PbHgS2 [Amm2, No. 38] by SCAN+rVV10 => average DOS within approximately ±0.2 eV of the Fermi level 0.367 states/eV per atom, mean magnitude of the group velocity on the Fermi surface 3.538 10⁵ m/s
ScRhCuMg [F-43m, No. 216] by LAK => average DOS within approximately ±0.2 eV of the Fermi level 0.597 states/eV per atom, mean magnitude of the group velocity on the Fermi surface 5.075 10⁵ m/s
Fe2Ga2S5 [P-3m1, No. 164], uniaxial strain ∥ [11-20]: +1.2% by optB86b-vdW (remark: not the ground state) => average DOS within approximately ±0.2 eV of the Fermi level 0.890 states/eV per atom, spin polarization P close to the Fermi level -65.48 %, largest on-site spin moment 3.243 μB
Y3Pt2Zn [P4/mmm, No. 123], keeping the Y3Co2Zn lattice by DFT (LDA) => average DOS within approximately ±0.2 eV of the Fermi level 0.691 states/eV per atom
In4GeS3 [I4/mmm], +2% uniaxial strain along [100] by HSE12 => average DOS within approximately ±0.2 eV of the Fermi level 0.213 states/eV per atom, strain-induced change in total energy 2.334 meV atom⁻¹, axial stress under uniaxial loading (tensile positive) 1.555 GPa
Sc3Sb2Se [Immm], -3.6% uniaxial strain along [100], other dimensions held by WC => average DOS within approximately ±0.2 eV of the Fermi level 0.372 states/eV per atom
MgZr2C [R-3m, No. 166] by HSEsol => average DOS within approximately ±0.2 eV of the Fermi level 0.297 states/eV per atom, mean magnitude of the group velocity on the Fermi surface 4.535 10⁵ m/s
AuCu2Zn [I-4m2, No. 119] by SG4 => average DOS within approximately ±0.2 eV of the Fermi level 0.294 states/eV per atom, mean magnitude of the group velocity on the Fermi surface 11.01 10⁵ m/s
Pb5C4Ge [I-4m2, No. 119], +1% biaxial strain parallel to (001), zero out-of-plane strain by TPSS => average DOS within approximately ±0.2 eV of the Fermi level 0.136 states/eV per atom
AuSn [P-6m2] by HSE12s => average DOS within approximately ±0.2 eV of the Fermi level 0.392 states/eV per atom, mean magnitude of the group velocity on the Fermi surface 11.90 10⁵ m/s
AuSn2 [Pnnm, No. 58], under biaxial strain of +3% in the (010) plane by DFT-PBEsol => average DOS within approximately ±0.2 eV of the Fermi level 0.453 states/eV per atom, strain-induced change in total energy 7.519 meV atom⁻¹, average in-plane stress (tensile positive) 0.554 GPa
YTaAs [I4/mmm], +2.25% biaxial strain in the (001) plane, other dimensions held by DFT (LDA) => average DOS within approximately ±0.2 eV of the Fermi level 0.670 states/eV per atom